Calculated properties

crystal & space group & case & theory & formation energy [eV] \\
\hline
LaAuI & P-3m1 & neutral I vacancy (V_I), in the iodine-rich limit & r²SCAN+rVV10 & 3.04 \\
BeAl2SiN4 & I-42m & neutral Si vacancy (V_Si), in the silicon-rich limit & DFT-r2SCAN & 10.74 \\
Mo2Te3Se & P3m1 & neutral Mo vacancy (V_Mo), in the molybdenum-rich limit & r²SCAN+rVV10 & 4.02 \\
La6Au2N & P21/c & neutral N vacancy, N-rich & DFT-r2SCAN & 3.20 \\
LaGaTe2 & Cmcm & neutral Ga vacancy (V_Ga), in the gallium-rich limit & DFT-r2SCAN & 1.41 \\
Ag2GeTeS2 & Imm2 & neutral Te vacancy (V_Te), in the tellurium-rich limit & r²SCAN+rVV10 & 1.96 \\
LiAgO & I4/mmm & neutral O vacancy (V_O), in the oxygen-rich limit & DFT-HSE06 & 2.73 \\
Ca4Al2N & I4_1/amd & neutral N vacancy (V_N), in the nitrogen-rich limit & DFT-r2SCAN & 3.20 \\